According to r2SCAN+rVV10, a gain peak (mostly the bend of CH bonded to two C and Hf) in the infrared difference spectrum (after less before, reacting groups only, field normal to the surface, 20 cm-1 line width) of the step O-H* + HfCp2Me2 → O-Hf(C5H5)2Me* + CH4 on (101)-oriented alpha-cristobalite SiO2 with 4.9 Q3 Si-OH surface sites per nm² (1.6 nm² cell) (remark: not checked against measurements; the product may have lower forms) has an infrared intensity gained (per cell, as that of one line of the same height) of 3.2 km/mol.